Simulation summary

Zr3SeS5 in R3, (0001) biaxial strain, ε = +1%
functional: rVV10
lowest optical phonon at the zone centre (negative if imaginary): 58.41 cm⁻¹

BaIn2Ga2 in I4/mmm
functional: AM05
remark: without LO-TO splitting
highest zone-center phonon: 215 cm⁻¹

Au2AgZn in R-3m
functional: PBEsol
density: 14.52 g/cm³
mean distance to the nearest neighbour: 2.740 Å
lattice constant a: 2.894 Å
lattice constant c: 26.82 Å
mean distance from the Zn site to its 12 nearest neighbours: 2.791 Å

Hf2GaN in R3m
functional: MACE-MPA-0 (machine-learned potential)
elastic constant C44: 86.08 GPa
Poisson's ratio (Hill average): 0.270
longitudinal speed of sound in a polycrystal: 4.556 km/s
transverse speed of sound in a polycrystal: 2.558 km/s
elastic Debye temperature: 339.2 K